Simulation summary

Crystal; Case; Functional; Remark; Reorganization energy in charge state -1, from the optimized geometry of charge state -2 [eV]
monoclinic hafnium oxide; Cr incorporated on the Hf sublattice (Cr(Hf)), spin state with total moment 3 μB for defect charge -1 and 4 μB for defect charge -2; r²SCAN; such values missed their lab check; 2.06